Computed values

crystal; case; functional; remark; energy relative to the polar phase [meV per 5-atom cell]
an α-In2Se3-type monolayer of Ga2Se3; in a form with sixfold metals and the middle anion moved along a lattice vector, on the polar form's lattice; PBEsol; not checked against measurements; 80.33
an α-In2Se3-type monolayer of In2S3; at -2% biaxial strain, in a form with sixfold metals and the middle anion moved towards a lower metal, on the polar form's lattice; PBEsol; not checked against measurements; -84.27
1L-Ga₂S₃ (α-In₂Se₃ type); at +2% biaxial strain, in a form with sixfold metals and the middle anion centred (AbCaB), on the polar form's lattice; r2SCAN+rVV10; not checked against measurements; 533.00
two-dimensional α-type In₂Se₃ monolayer; at -2% biaxial strain, in a form with sixfold metals and the middle anion centred (AbCaB), on the polar form's lattice; HSE06 on r2SCAN+rVV10 geometries; "not checked against measurements; rough at this method's coarser settings"; 115.44